r²SCAN+rVV10 predicts that 1L-GaS on a PdTe2 electrode has an unrelaxed work of separation W_sep of 0.224 J m⁻², an interfacial spacing of 3.56 Å, a contact work function of 4.79 eV and a vacuum-level shift ΔE_vac upon sheet adsorption of -0.138 eV.
r²SCAN+rVV10 predicts that 1L-GaS on a NbSe2 electrode has an unrelaxed work of separation W_sep of 0.259 J m⁻², an interfacial spacing of 3.34 Å, a contact work function of 5.79 eV and a vacuum-level shift ΔE_vac upon sheet adsorption of -0.233 eV.
r²SCAN+rVV10 gives 1L-MoSSe (Se side down) on a Co (10-10) electrode an unrelaxed work of separation W_sep of 1.10 J m⁻², an interfacial spacing of 2.23 Å, a contact work function of 4.83 eV and a vacuum-level shift ΔE_vac upon sheet adsorption of 0.302 eV.
r²SCAN+rVV10 gives 1L-HfSe2 on a Sc (0001) electrode (remark: the sheet didn't stay whole) an unrelaxed work of separation W_sep of 2.10 J m⁻², an interfacial spacing of 2.17 Å, a contact work function of 3.68 eV and a vacuum-level shift ΔE_vac upon sheet adsorption of 1.09 eV.
r²SCAN+rVV10 predicts that 1L-MoTe2 on a PtTe2 electrode has an unrelaxed work of separation W_sep of 0.279 J m⁻², an interfacial spacing of 3.71 Å, a contact work function of 4.39 eV and a vacuum-level shift ΔE_vac upon sheet adsorption of -0.102 eV.
r²SCAN+rVV10 predicts that 1L-GaSe on a VSe2 electrode has an unrelaxed work of separation W_sep of 0.247 J m⁻², an interfacial spacing of 3.52 Å, a contact work function of 5.22 eV and a vacuum-level shift ΔE_vac upon sheet adsorption of -0.159 eV.
r²SCAN+rVV10 predicts that 1L-PtTe2 on a NiAl (110) electrode has an unrelaxed work of separation W_sep of 1.08 J m⁻², an interfacial spacing of 2.55 Å, a contact work function of 4.91 eV and a vacuum-level shift ΔE_vac upon sheet adsorption of -0.308 eV.